At the r2SCAN level, a Zn atom (neighbours O at 1.85, 1.88 and 1.92 Å; nearest metal Ga at 3.01 Å) in amorphous oxide of Ga and Zn in the atomic ratio 1:2 (defect-free quenched configuration #5) (remark: not checked against measurements; a learned potential made the glass) shows an initial-state Zn 1s core-level binding energy shift relative to the Zn average in the defect-free film of 0.21 eV. At the r2SCAN level, a Zn atom (bonded to 4 O; 3.66 Å from the defect) at an O vacancy holding two H (charge 0; as two H on metals; the missing O was bonded to 2 Ga and 1 Zn; nearest metals Ga at 1.8 Å, Ga at 1.9 Å, Zn at 2.5 Å, Ga at 2.6 Å and Zn at 3.2 Å) in amorphous InGaZnO_x (In/Ga/Zn molar ratio 1/3/6) (remark: not checked against measurements; a learned potential made the glass; with the core hole its sign may differ) shows an initial-state Zn 1s core-level binding energy shift relative to the Zn average in the defect-free film of -0.31 eV and a Zn 1s BE shift (initial state only, same atom, defective minus pristine) of -0.01 eV. At the r2SCAN level, a Zn atom (bonded to 3 O and 2 H; to 4 O without the defect; 1.76 Å from the defect) at an O vacancy holding two H (charge 0; as two H on metals; the missing O was bonded to 2 Ga and 1 Zn; nearest metals Ga at 1.8 Å, Zn at 2.0 Å, Zn at 3.0 Å, Zn at 3.1 Å and Ga at 3.2 Å) in amorphous oxide of Ga and Zn in the atomic ratio 1:1 (remark: not checked against measurements; a learned potential made the glass; includes a lasting rearrangement of the glass; with the core hole its sign may differ) shows an initial-state Zn 1s core-level binding energy shift relative to the Zn average in the defect-free film of 0.70 eV and a Zn 1s BE shift (initial state only, same atom, defective minus pristine) of 0.52 eV. According to r2SCAN, a Zn atom (with a share of the trapped electrons; neighbours O at 1.96 and 2.06 Å; nearest metal Zn at 2.51 Å; 1.87 Å from the defect) at an O vacancy with one H 2.1 Å away (charge -1; as H on metal; the missing O was bonded to 1 In and 3 Zn; the metals nearest to the vacant site are Zn at 1.6 Å, Zn at 1.9 Å, In at 2.0 Å, Zn at 2.7 Å and Zn at 3.3 Å) in amorphous InGaZnO_x (In/Ga/Zn molar ratio 3/1/1) (remark: not checked against measurements; a learned potential made the glass; it may ionize in a larger cell; metals trap two of the electrons, and in HSE06 such forms are almost never as stable as charge +1; without the cell's charged background, about 0.2 eV higher per unit of positive charge; with the core hole its sign may differ) has an initial-state Zn 1s core-level binding energy shift relative to the Zn average in the defect-free film of 1.09 eV and a Zn 1s BE shift (initial state only, same atom, defective minus pristine) of 0.99 eV. According to r2SCAN, a Zn atom (bonded to 5 O; to 4 O without the defect; 2.99 Å from the defect) at an O vacancy with one H 4.2 Å away (charge -1; as H on metal; the missing O was bonded to 2 In and 2 Zn; the metals nearest to the vacant site are In at 1.6 Å, Zn at 2.0 Å, Zn at 2.5 Å, In at 3.1 Å and Zn at 3.3 Å) in amorphous oxide of In and Zn in the atomic ratio 1:2 (remark: not checked against measurements; a learned potential made the glass; it may ionize in a larger cell; metals trap two of the electrons, and in HSE06 such forms are almost never as stable as charge +1; without the cell's charged background, about 0.2 eV higher per unit of positive charge; with the core hole its sign may differ) has an initial-state Zn 1s core-level binding energy shift relative to the Zn average in the defect-free film of -0.50 eV and a Zn 1s BE shift (initial state only, same atom, defective minus pristine) of -0.51 eV. At the r2SCAN level, a Zn atom (bonded to 4 O and 1 H; to 5 O without the defect; 2.09 Å from the defect) at an O vacancy holding one H (charge +1; as H on metal; the missing O was bonded to 1 Ga and 3 Zn; nearest metals Zn at 1.7 Å, Zn at 2.1 Å, Zn at 2.2 Å, Ga at 3.0 Å and Zn at 3.4 Å) in amorphous oxide of Ga and Zn in the atomic ratio 1:5 (remark: not checked against measurements; a learned potential made the glass; without the cell's charged background, about 0.2 eV higher per unit of positive charge; with the core hole its sign may differ) shows an initial-state Zn 1s core-level binding energy shift relative to the Zn average in the defect-free film of 0.11 eV and a Zn 1s BE shift (initial state only, same atom, defective minus pristine) of 0.47 eV. According to r2SCAN, a Zn atom (neighbours O at 1.93, 1.94 and 2.02 Å; H at 1.69 Å; nearest metal Zn at 2.70 Å; 1.69 Å from the defect) at an O vacancy holding one H (charge +1; as H on metal; the missing O was bonded to 1 In and 3 Zn; nearest metals Zn at 2.0 Å, Zn at 2.2 Å, In at 2.6 Å, Zn at 2.7 Å and Zn at 3.2 Å) in amorphous oxide of In and Zn in the atomic ratio 1:5 (remark: not checked against measurements; a learned potential made the glass; without the cell's charged background, about 0.2 eV higher per unit of positive charge; with the core hole its sign may differ) has an initial-state Zn 1s core-level binding energy shift relative to the Zn average in the defect-free film of 0.47 eV and a Zn 1s BE shift (initial state only, same atom, defective minus pristine) of 0.59 eV. At the r2SCAN level, a Zn atom (bonded to 4 O; 3.46 Å from the defect) at interstitial H (charge -1; as H on metal; nearest metals Zn at 1.7 Å, In at 1.9 Å, Zn at 2.8 Å, Zn at 3.0 Å and Zn at 3.4 Å) in amorphous In-Zn oxide (In:Zn = 2:1) (remark: not checked against measurements; a learned potential made the glass; usually not the lowest form at this charge; includes a lasting rearrangement of the glass; without the cell's charged background, about 0.2 eV higher per unit of positive charge; with the core hole its sign may differ) shows an initial-state Zn 1s core-level binding energy shift relative to the Zn average in the defect-free film of 0.49 eV and a Zn 1s BE shift (initial state only, same atom, defective minus pristine) of -0.04 eV.